crystal & symmetry & method & elastic constant C33 [GPa] & elastic constant C44 [GPa] & Poisson's ratio (Hill average) \\
\hline
La$_{2}$SiBr$_{2}$ & P$\bar{3}$m1 & rev-vdW-DF2 & 26.30 & 11.32 & 0.264 \\